Relaxed structures from a DFT study of CHOH adsorbed on Mo(321) precovered with 7.2 Cl per nm²

They can include metastable forms and reference structures, such as a clean host or a free molecule. Learned potentials proposed many of the starting structures, and made any amorphous part.

A slab (CCl8H2Mo66O), relaxed in rev-vdW-DF2 with the first 30 atoms held:
78
Lattice="9.9571 0 0 -1.9914 11.1768 0 0 0 25" pbc="T T F"
Mo 0 0 6
Mo 7.966 1.863 6
Mo 5.974 3.726 6
Mo 3.983 5.588 6
Mo 1.991 7.451 6
Mo 0 9.314 6
Mo 2.987 0.532 6.841
Mo 0.996 2.395 6.841
Mo 8.961 4.258 6.841
Mo 6.97 6.121 6.841
Mo 4.978 7.983 6.841
Mo 2.987 9.846 6.841
Mo 5.974 1.065 7.683
Mo 3.983 2.927 7.683
Mo 1.991 4.79 7.683
Mo 0 6.653 7.683
Mo 7.966 8.516 7.683
Mo 5.974 10.379 7.683
Mo 8.961 1.597 8.525
Mo 6.97 3.46 8.525
Mo 4.978 5.322 8.525
Mo 2.987 7.185 8.525
Mo 0.996 9.048 8.525
Mo -0.996 10.911 8.525
Mo 3.983 0.266 9.366
Mo 1.991 2.129 9.366
Mo 0 3.992 9.366
Mo 7.966 5.854 9.366
Mo 5.974 7.717 9.366
Mo 3.983 9.58 9.366
Mo 6.987 0.805 10.233
Mo 5.004 2.659 10.204
Mo 2.997 4.542 10.233
Mo 1.007 6.38 10.173
Mo -0.981 8.26 10.222
Mo 6.991 10.114 10.203
Mo 0.05 1.306 11.064
Mo 8.011 3.182 11.08
Mo 6.01 5.031 11.073
Mo 4.005 6.909 11.052
Mo 2.038 8.754 11.053
Mo 0.042 10.63 11.076
Mo 6.976 7.449 11.831
Mo 5.003 0.002 11.869
Mo 3.012 1.858 11.893
Mo 1.022 3.734 11.869
Mo -0.964 5.583 11.899
Mo 5.002 9.301 11.905
Mo 7.995 0.461 12.709
Mo 4.01 4.189 12.711
Mo 0.019 7.914 12.693
Mo 5.959 2.321 12.815
Mo 1.973 6.089 12.846
Mo 7.96 9.769 12.795
Mo 1.006 1.2 13.515
Mo 8.981 2.896 13.476
Mo 7.008 4.881 13.486
Mo 4.987 6.643 13.539
Mo 3.001 8.605 13.507
Mo 0.998 10.362 13.455
Mo 3.992 1.573 14.334
Mo 7.896 7.125 14.3
Mo 5.966 9.024 14.294
Mo 1.937 3.402 14.354
Mo 0.006 5.346 14.37
Mo 3.947 10.875 14.366
C 2.879 6.621 14.715
Cl 7.072 3.057 15.13
Cl -0.925 10.514 15.111
H 3.32 5.887 15.411
O 2.485 7.797 15.511
Cl 5.906 7.104 15.972
Cl 3.73 3.291 16.074
Cl -0.558 6.958 16.188
H 3.16 7.959 16.208
Cl 5.647 10.541 16.166
Cl 4.493 0.141 16.317
Cl 0.58 3.944 16.336

A slab (CCl8H2Mo66O), relaxed in rev-vdW-DF2 with the first 30 atoms held:
78
Lattice="9.9571 0 0 -1.9914 11.1768 0 0 0 25" pbc="T T F"
Mo 0 0 6
Mo 7.966 1.863 6
Mo 5.974 3.726 6
Mo 3.983 5.588 6
Mo 1.991 7.451 6
Mo 0 9.314 6
Mo 2.987 0.532 6.841
Mo 0.996 2.395 6.841
Mo 8.961 4.258 6.841
Mo 6.97 6.121 6.841
Mo 4.978 7.983 6.841
Mo 2.987 9.846 6.841
Mo 5.974 1.065 7.683
Mo 3.983 2.927 7.683
Mo 1.991 4.79 7.683
Mo 0 6.653 7.683
Mo 7.966 8.516 7.683
Mo 5.974 10.379 7.683
Mo 8.961 1.597 8.525
Mo 6.97 3.46 8.525
Mo 4.978 5.322 8.525
Mo 2.987 7.185 8.525
Mo 0.996 9.048 8.525
Mo -0.996 10.911 8.525
Mo 3.983 0.266 9.366
Mo 1.991 2.129 9.366
Mo 0 3.992 9.366
Mo 7.966 5.854 9.366
Mo 5.974 7.717 9.366
Mo 3.983 9.58 9.366
Mo 6.991 0.798 10.201
Mo 4.992 2.667 10.224
Mo 3.005 4.525 10.201
Mo 1.006 6.398 10.222
Mo -0.979 8.264 10.215
Mo 6.987 10.133 10.228
Mo 0.025 1.305 11.079
Mo 8.007 3.164 11.061
Mo 6.013 5.037 11.066
Mo 4.026 6.893 11.051
Mo 2.033 8.768 11.068
Mo 0.027 10.624 11.086
Mo 3 1.868 11.828
Mo 0.989 3.711 11.899
Mo -0.98 5.604 11.855
Mo 6.983 7.448 11.872
Mo 5.012 9.326 11.875
Mo 3.009 11.171 11.886
Mo 5.981 2.321 12.699
Mo 1.999 6.032 12.698
Mo 7.948 0.48 12.818
Mo 3.978 4.188 12.787
Mo 0.027 7.884 12.794
Mo 8.015 9.749 12.795
Mo 8.947 3.103 13.511
Mo 6.974 4.745 13.477
Mo 4.974 6.772 13.498
Mo 2.993 8.462 13.464
Mo 1.03 10.487 13.469
Mo 1.006 1.067 13.599
Mo 3.92 1.571 14.318
Mo 1.986 3.38 14.309
Mo 7.981 7.139 14.283
Mo 5.824 8.986 14.3
Mo -0.057 5.301 14.422
Mo 3.967 10.893 14.368
Cl 8.907 1.251 15.1
Cl 5.057 4.933 15.122
Cl 1.146 8.648 15.126
Cl 7.962 9.351 15.479
H 2.603 0.723 15.681
C 2.131 1.765 15.709
Cl 5.486 1.395 16.162
Cl 1.612 4.844 16.229
Cl 8.604 6.086 16.4
Cl 4.713 9.586 16.382
O 1.645 1.838 16.978
H 1.23 2.718 17.115

A slab (CCl8H2Mo66O), relaxed in rev-vdW-DF2 with the first 30 atoms held:
78
Lattice="9.9571 0 0 -1.9914 11.1768 0 0 0 25" pbc="T T F"
Mo 0 0 6
Mo 7.966 1.863 6
Mo 5.974 3.726 6
Mo 3.983 5.588 6
Mo 1.991 7.451 6
Mo 0 9.314 6
Mo 2.987 0.532 6.841
Mo 0.996 2.395 6.841
Mo 8.961 4.258 6.841
Mo 6.97 6.121 6.841
Mo 4.978 7.983 6.841
Mo 2.987 9.846 6.841
Mo 5.974 1.065 7.683
Mo 3.983 2.927 7.683
Mo 1.991 4.79 7.683
Mo 0 6.653 7.683
Mo 7.966 8.516 7.683
Mo 5.974 10.379 7.683
Mo 8.961 1.597 8.525
Mo 6.97 3.46 8.525
Mo 4.978 5.322 8.525
Mo 2.987 7.185 8.525
Mo 0.996 9.048 8.525
Mo -0.996 10.911 8.525
Mo 3.983 0.266 9.366
Mo 1.991 2.129 9.366
Mo 0 3.992 9.366
Mo 7.966 5.854 9.366
Mo 5.974 7.717 9.366
Mo 3.983 9.58 9.366
Mo 6.991 0.818 10.229
Mo 5.006 2.659 10.204
Mo 2.997 4.537 10.235
Mo 1.011 6.385 10.181
Mo -0.985 8.26 10.22
Mo 6.987 10.128 10.215
Mo 2.03 8.742 11.049
Mo 0.043 1.304 11.078
Mo 8.005 3.174 11.091
Mo 6.02 5.024 11.061
Mo 4.017 6.907 11.057
Mo 0.044 10.628 11.073
Mo 6.98 7.462 11.85
Mo 5.015 0 11.87
Mo 3.002 1.86 11.897
Mo 1.012 3.726 11.857
Mo -0.98 5.59 11.915
Mo 4.997 9.328 11.861
Mo 3.996 4.186 12.697
Mo 0.013 7.901 12.705
Mo 8.017 0.454 12.797
Mo 5.951 2.34 12.818
Mo 7.993 9.749 12.782
Mo 1.957 6.066 12.868
Mo 4.972 6.637 13.449
Mo 0.992 10.356 13.444
Mo 1.019 1.197 13.507
Mo 8.985 2.925 13.483
Mo 6.97 4.949 13.504
Mo 3.011 8.573 13.498
Mo 5.966 9.018 14.275
Mo 3.852 10.86 14.287
Mo 3.993 1.566 14.357
Mo 1.933 3.401 14.354
Mo 0.014 5.321 14.364
Mo 7.844 7.165 14.396
C 2.987 6.676 14.686
Cl 7.021 3.13 15.114
Cl -0.859 10.496 15.11
H 3.599 5.987 15.313
Cl 7.968 0.035 15.492
O 2.493 7.764 15.535
Cl 3.686 3.275 16.098
Cl -0.464 6.909 16.167
H 3.184 8.002 16.194
Cl 0.513 3.854 16.32
Cl 4.673 0.175 16.368
Cl 6.403 7.831 16.378

A slab (CCl8H2Mo66O), relaxed in rev-vdW-DF2 with the first 30 atoms held:
78
Lattice="9.9571 0 0 -1.9914 11.1768 0 0 0 25" pbc="T T F"
Mo 0 0 6
Mo 7.966 1.863 6
Mo 5.974 3.726 6
Mo 3.983 5.588 6
Mo 1.991 7.451 6
Mo 0 9.314 6
Mo 2.987 0.532 6.841
Mo 0.996 2.395 6.841
Mo 8.961 4.258 6.841
Mo 6.97 6.121 6.841
Mo 4.978 7.983 6.841
Mo 2.987 9.846 6.841
Mo 5.974 1.065 7.683
Mo 3.983 2.927 7.683
Mo 1.991 4.79 7.683
Mo 0 6.653 7.683
Mo 7.966 8.516 7.683
Mo 5.974 10.379 7.683
Mo 8.961 1.597 8.525
Mo 6.97 3.46 8.525
Mo 4.978 5.322 8.525
Mo 2.987 7.185 8.525
Mo 0.996 9.048 8.525
Mo -0.996 10.911 8.525
Mo 3.983 0.266 9.366
Mo 1.991 2.129 9.366
Mo 0 3.992 9.366
Mo 7.966 5.854 9.366
Mo 5.974 7.717 9.366
Mo 3.983 9.58 9.366
Mo 6.985 0.807 10.22
Mo 4.999 2.663 10.205
Mo 3 4.536 10.225
Mo 1.018 6.401 10.212
Mo -0.977 8.271 10.226
Mo 6.991 10.114 10.2
Mo 6.021 5.029 11.048
Mo 0.044 1.302 11.069
Mo 8.008 3.171 11.065
Mo 4.034 6.907 11.063
Mo 2.02 8.762 11.075
Mo 0.03 10.623 11.091
Mo 4.992 0.015 11.853
Mo 2.995 1.853 11.925
Mo 1.012 3.741 11.858
Mo -0.974 5.588 11.862
Mo 7.016 7.464 11.859
Mo 4.985 9.315 11.883
Mo 7.98 0.452 12.703
Mo 3.997 4.179 12.695
Mo 5.958 2.323 12.809
Mo 2.025 6.03 12.787
Mo 0.053 7.904 12.791
Mo 7.937 9.779 12.826
Mo 0.963 1.235 13.524
Mo 8.956 2.88 13.477
Mo 6.977 4.92 13.479
Mo 5.001 6.618 13.461
Mo 3.013 8.591 13.457
Mo 1.04 10.373 13.541
Mo 3.965 1.609 14.31
Mo 0.014 5.29 14.276
Mo 7.865 7.104 14.297
Mo 3.954 10.857 14.319
Mo 1.919 3.446 14.414
Mo 5.962 9.013 14.41
Cl 7.026 3.136 15.12
Cl 3.162 6.782 15.134
Cl -1.104 10.578 15.111
Cl 0.041 7.506 15.469
H 8.058 0.678 15.617
C 5.141 10.134 15.956
Cl 2.075 10.955 16.021
O 7.281 0.362 16.138
Cl 3.634 3.128 16.178
Cl 0.604 4.211 16.389
Cl 6.785 7.701 16.381
H 4.701 9.718 16.873
